Simulation summary

With r2SCAN, we obtain for a Sb dopant on an As site in Cu$_3$AsS$_2$Se$_2$ (Fmm2) (1 in 4) an average DOS within approximately ±0.4 eV of the Fermi level of 0.287 states/eV per atom.